Relaxed structures from a DFT study of atomic H adsorbed on Ru(10-15) precovered with 14.8 H per nm²

They can include metastable forms and reference structures, such as a clean host or a free molecule. Learned potentials proposed many of the starting structures, and made any amorphous part.

A slab (H21Ru80), relaxed in rev-vdW-DF2 with the first 40 atoms held:
101
Lattice="12.5651 0 0 -1.1695 10.7792 0 0 0 22.5" pbc="T T F"
Ru 6.883 0.747 6
Ru 6.591 3.442 6
Ru 6.299 6.136 6
Ru 6.006 8.831 6
Ru 0.308 0.034 6.134
Ru 0.016 2.728 6.134
Ru -0.276 5.423 6.134
Ru -0.569 8.118 6.134
Ru 4.544 1.856 6.804
Ru 4.252 4.551 6.804
Ru 3.96 7.246 6.804
Ru 3.667 9.941 6.804
Ru 10.535 1.143 6.937
Ru 10.242 3.838 6.937
Ru 9.95 6.533 6.937
Ru 9.657 9.227 6.937
Ru 2.498 0.271 7.607
Ru 2.205 2.966 7.607
Ru 1.913 5.661 7.607
Ru 1.621 8.355 7.607
Ru 8.196 2.252 7.741
Ru 7.903 4.947 7.741
Ru 7.611 7.642 7.741
Ru 7.318 10.337 7.741
Ru 0.159 1.381 8.411
Ru -0.134 4.075 8.411
Ru -0.426 6.77 8.411
Ru -0.718 9.465 8.411
Ru 6.149 0.667 8.544
Ru 5.857 3.362 8.544
Ru 5.564 6.057 8.544
Ru 5.272 8.752 8.544
Ru 10.385 2.49 9.214
Ru 10.092 5.185 9.214
Ru 9.8 7.88 9.214
Ru 9.508 10.574 9.214
Ru 3.81 1.777 9.348
Ru 3.518 4.471 9.348
Ru 3.225 7.166 9.348
Ru 2.933 9.861 9.348
Ru 8.336 0.904 10.005
Ru 8.041 3.599 10.005
Ru 7.747 6.293 10.009
Ru 7.456 8.989 10.005
Ru 1.763 0.193 10.124
Ru 1.47 2.884 10.124
Ru 1.175 5.58 10.125
Ru 0.883 8.275 10.125
Ru 5.992 2.013 10.766
Ru 5.695 4.705 10.761
Ru 5.402 7.407 10.761
Ru 5.114 10.099 10.766
Ru 11.964 1.298 10.951
Ru 11.671 3.998 10.958
Ru 11.385 6.688 10.957
Ru 11.087 9.376 10.958
Ru 3.918 0.426 11.606
Ru 3.623 3.114 11.605
Ru 3.329 5.814 11.601
Ru 3.038 8.513 11.604
Ru 9.587 2.404 11.711
Ru 9.321 5.069 11.729
Ru 9.021 7.826 11.729
Ru 8.71 10.487 11.71
Ru 1.603 1.537 12.357
Ru 1.319 4.228 12.356
Ru 1.034 6.928 12.36
Ru 0.733 9.627 12.356
Ru 7.532 0.818 12.509
Ru 7.231 3.507 12.509
Ru 6.884 6.201 12.547
Ru 6.645 8.906 12.509
H 8.667 6.393 12.851
Ru 11.908 2.655 13.189
Ru 11.644 5.339 13.197
Ru 11.348 8.06 13.197
Ru 11.031 10.739 13.189
Ru 5.219 1.927 13.282
Ru 4.911 4.617 13.279
Ru 4.617 7.323 13.28
Ru 4.34 10.015 13.282
H 10.163 2.455 13.412
H 9.933 5.004 13.415
H 9.605 8.02 13.415
H 9.284 10.558 13.412
H 1.378 0.154 13.669
H 1.085 2.841 13.67
H 0.819 5.555 13.678
H 0.528 8.223 13.678
H 7.091 2.128 13.773
H 6.765 4.818 13.791
H 6.472 7.523 13.792
H 6.211 10.22 13.772
H 11.731 1.272 14.324
H 11.48 3.968 14.348
H 11.09 6.656 14.294
H 10.895 9.365 14.348
H 4.941 0.535 14.385
H 4.643 3.22 14.387
H 4.323 5.921 14.37
H 4.055 8.63 14.387
